Calculated properties

At the r2SCAN level, tetragonal TaNbTe8 (P422, #89) shows a shear sound speed (polycrystalline) of 1.840 km/s and a θD from the mean sound velocity of 195.4 K. According to PBE, CaAlGa3O7 (P1) has a shear sound speed (polycrystalline) of 3.121 km/s and a θD from the mean sound velocity of 435.7 K. At the PET-MAD-S 1.6 (machine-learned potential) level, Hf3Ti2MoN6 (P-62m) shows a shear sound speed (polycrystalline) of 4.258 km/s and a θD from the mean sound velocity of 638.6 K. At the SevenNet-l3i5 (machine-learned potential) level, orthorhombic LaSc2S3 (Immm, #71) shows a shear sound speed (polycrystalline) of 2.816 km/s and a θD from the mean sound velocity of 345.0 K. At the MACE-MPA-0 (machine-learned potential) level, CdMgHg2STe3 (Pm) shows a shear sound speed (polycrystalline) of 1.531 km/s and a θD from the mean sound velocity of 158.3 K. At the SevenNet-0 (machine-learned potential) level, orthorhombic Bi4O4TeSe (Cmmm, #65) shows a shear sound speed (polycrystalline) of 1.785 km/s and a θD from the mean sound velocity of 219.5 K. According to Stillinger-Weber (force field), monoclinic ZnHg3Cd4Te8 (C2, #5) has a shear sound speed (polycrystalline) of 1.638 km/s and a θD from the mean sound velocity of 170.1 K. According to PBE, Mg2SnGeO6 (R3) has a shear sound speed (polycrystalline) of 4.056 km/s and a θD from the mean sound velocity of 608.1 K. According to MACE-MPA-0 (machine-learned potential), rhombohedral Sc2AlGaO6 (R3, #146) has a shear sound speed (polycrystalline) of 4.428 km/s and a θD from the mean sound velocity of 669.0 K. According to PET-OMAD-S (machine-learned potential), monoclinic TaNb3N4 (C2, #5) has a shear sound speed (polycrystalline) of 4.348 km/s and a θD from the mean sound velocity of 652.0 K. At the PBEsol level, Na2LiSc3N3Cl3 (Cm) shows a shear sound speed (polycrystalline) of 3.653 km/s and a θD from the mean sound velocity of 485.5 K. According to PET-OMat-S (machine-learned potential), monoclinic Hf5CPN3 (Cm, #8) has a shear sound speed (polycrystalline) of 3.158 km/s and a θD from the mean sound velocity of 443.1 K.